SevenNet-0 (machine-learned potential) predicts that SrYSn4 (I-4m2) (remark: doubtful: it relaxed to a cell whose proportions differ from the given one's by over 8%) has a ΔHf of -0.4 eV per atom.
r2SCAN predicts that Pt2In2B (Immm, No. 71) has a density ρ of 12.52 g/cm3, an average nearest-neighbor distance of 2.459 Å, a lattice parameter a of 3.523 Å, a unit-cell edge length b of 5.456 Å, a c-axis lattice parameter of 8.706 Å and an average Pt-site bond length (2 nearest neighbors) of 2.193 Å.
r2SCAN predicts that ScKTe2 (P-3m1, No. 164) (in the ScAgTe2 lattice) has an average nearest-neighbor distance of 2.919 Å and an average K-site bond length (6 nearest neighbors) of 3.127 Å.
Stillinger-Weber (force field) predicts that ZnS (P3m1) (+2% biaxial strain in the (11-20) plane, other dimensions held) has a strain energy of 7.553 meV per atom and a ⟨σ∥⟩ (tension positive) of 2.914 GPa.
PET-MAD-S 1.6+D3(BJ) (machine-learned potential) predicts that Cr2S3Se (P3m1, No. 156) has a cell volume per atom of 17 Å³ per atom.
r2SCAN50 gives Cu2CdSnSe2S2 (Fmm2, No. 42) a computed Eg of 3.7 eV.
PBEsol predicts that In4NAs2Sb (I-42m, No. 121) (P = 0.5 GPa) has a minimum optical phonon frequency ω_min at the Γ point (imaginary modes negative) of 46.99 cm^-1.
PBEsol predicts that Ca2YS3 (P-3m1) has an elastic tensor component C33 of 122.8 GPa, an elastic tensor component C44 of 62.57 GPa, a directionally averaged bare plasma frequency of 3.512 eV, an in-plane Drude plasma frequency of 4.118 eV, a c-axis unscreened plasma energy of 1.758 eV and a product of resistivity and electron mean free path, averaged over directions of 27.63 10⁻¹⁶ Ω m².
HISS+SOC gives Ba2Ag2SeTeF2 (P4mm, No. 99) a computed lowest direct bandgap of 2.357 eV.
r2SCAN gives BaMgIn3 (I-4m2, No. 119) ((001) in-plane biaxial strain of -0.5%) a minimum optical phonon frequency ω_min at the Γ point (imaginary modes negative) of 50.23 cm^-1.
rVV10 predicts that Sn3S2Se4 (Cm, No. 8) ((001) in-plane biaxial strain of +1%) has a cell volume per atom of 26 Å³ per atom.
PBEsol gives K3Sc3Te5Se (Cm) (remark: doubtful) an effective mass of electrons of 0.61 m₀.